Calculated properties

formula, system, functional, remark, result
In2AsP(001)–Nb3Pt interface, -, DFT (r2SCAN), -, interface energy 0.37 J/m2
Al2O3–crystalline TlZr interface, -, DFT (r2SCAN), a learned potential made the glass, vacuum WF of the gate electrode with the dielectric removed 3.575 eV; unrelaxed work of separation 2.538 J/m2
cubic BeS(110) on an orthorhombic Mg2SiO4(010) substrate, -, r2SCAN+rVV10 with HSE06 band edges, -, ΔEv (BeS relative to Mg2SiO4) 2.16 eV; ΔEc (BeS relative to Mg2SiO4) -0.54 eV
D0a Cu3Al(021)/hexagonal WS2(0001) interface, -, r2SCAN+rVV10, this method failed a lab check: work of separation, ideal work of separation (W_sep) 0.51 J/m2
Nb(110) on top of Ta-terminated Ta2N(0001) (ε-Fe2N structure), -, r2SCAN+rVV10, -, separation work 5.52 J/m2; work of adhesion (limited to the metal's work of cohesion) 4.96 J/m2; wetting angle 0 °; metal–substrate distance 2.35 Å
hexagonal InN(11-20) on a half-Heusler LiAlGe(110) substrate, -, r2SCAN+rVV10 with HSE06 band edges, -, ΔEv (InN relative to LiAlGe) -1.39 eV; ΔEc (InN relative to LiAlGe) -1.04 eV
"ZrO2–largely disordered PbTi interface, with 2 O/nm² at the interface", -, DFT (r2SCAN), a learned potential made the glass, vacuum WF of the gate electrode with the dielectric removed 3.946 eV; unrelaxed work of separation 2.687 J/m2
A15 Cr3Si(100)/hexagonal TaB2(10-12) interface, -, r2SCAN+rVV10, -, ideal work of separation (W_sep) 4.37 J/m2; minimum distance across the interface d_min 2.12 Å; contact potential -0.12 eV
ML ZrS3 in contact with Ir(111), -, r2SCAN+rVV10, the sheet didn't stay whole, unrelaxed work of separation W_sep 2.279 J/m2; interlayer spacing at the contact 2.237 Å; WF of the contact 5.628 eV; sheet-induced vacuum level shift -0.685 eV
ZnSe(001)–CaAg interface, -, r2SCAN with HSE06 band edges, this method failed its lab check, n-type barrier height 0.29 eV; p-type barrier height 2.00 eV
Pca21 ZrO2(110) on R-3c Al2O3(01-12), -, r2SCAN+rVV10 with HSE06 band edges, -, ΔEv (ZrO2 relative to Al2O3) 0.72 eV; ΔEc (ZrO2 relative to Al2O3) -1.98 eV
RuAl(110) on W-ended WC(0001) (tungsten carbide structure), -, r2SCAN+rVV10, -, separation work 5.07 J/m2; work of adhesion (limited to the metal's work of cohesion) 5.07 J/m2; wetting angle 29 °; metal–substrate distance 2.31 Å
tetragonal Co2B(110)/orthorhombic TiSi(001) interface, -, r2SCAN+rVV10, -, ideal work of separation (W_sep) 3.96 J/m2; minimum distance across the interface d_min 2.22 Å; contact potential 0.71 eV
fcc Cu(110)/monoclinic Nb2O5(100), -, r2SCAN+rVV10 with HSE06 band edges, this method failed a lab check: a barrier's change between two metals on one substrate, n-type barrier height 0.21 eV; p-type barrier height 3.90 eV
orthorhombic CaZrO3(010)/hexagonal WN(10-12) interface, -, r2SCAN+rVV10, this method missed its lab check, total (electronic + ionic) dielectric constant of the film's bulk phase along the interface normal 49.4; electronic contribution to the film material's bulk dielectric constant along the normal 4.23
AgMg(110) on top of ZrO2(001) (baddeleyite structure), -, r2SCAN+rVV10, this method failed a lab check: a work of adhesion's change between two substrates, separation work 1.34 J/m2; work of adhesion (limited to the metal's work of cohesion) 1.34 J/m2; wetting angle 77 °
amorphous Si0.6Ti0.4O2 on Ge, -, dielectric-dependent PBE0, a learned potential made the glass; this method failed its lab check, "theoretical Eg,ins 7.066 eV"
orthorhombic Ba2ZnBi2(110) on a tetragonal PdSe(110) substrate, -, r2SCAN+rVV10 with HSE06 band edges, -, ΔEv (Ba2ZnBi2 relative to PdSe) 0.86 eV; ΔEc (Ba2ZnBi2 relative to PdSe) -0.02 eV
Ru(0001) on NiGe(011) (MnP structure), -, r2SCAN+rVV10, this method failed its lab check, separation work 3.21 J/m2; work of adhesion (limited to the metal's work of cohesion) 3.21 J/m2; wetting angle 91 °
P212121 Ag2GeO3(011) on P42/mnm ZnF2(100), -, r2SCAN+rVV10 with HSE06 band edges, -, ΔEv (Ag2GeO3 relative to ZnF2) 2.57 eV; ΔEc (Ag2GeO3 relative to ZnF2) -2.34 eV
In(101) on top of Si-terminated La2SiO5(010) (X1 oxyorthosilicate structure), -, r2SCAN+rVV10, this method failed a lab check: a work of adhesion's change between two substrates, separation work 0.50 J/m2; work of adhesion (limited to the metal's work of cohesion) 0.50 J/m2; wetting angle 91 °
"F-43m CuCl(110) on F-43m SiGe(110), fit 2", -, r2SCAN+rVV10 with HSE06 band edges, this method missed its lab check, ΔEv (CuCl relative to SiGe) -0.76 eV; ΔEc (CuCl relative to SiGe) 0.59 eV
ML MoSSe (Se side down) in contact with Mg(0001), -, r2SCAN+rVV10, -, unrelaxed work of separation W_sep 0.504 J/m2; interlayer spacing at the contact 2.803 Å; WF of the contact 3.848 eV; sheet-induced vacuum level shift 1.090 eV
In occupying the Si site at the junction of C49 TiSi2(131) with Si(111), 1.3×10¹⁴ cm⁻², hybrid DFT (HSE06), a nearly equal site gives another shift; an idealized interface; the same calculation in r2SCAN failed its lab check, ΦBn 0.57 eV; SBH for holes 0.58 eV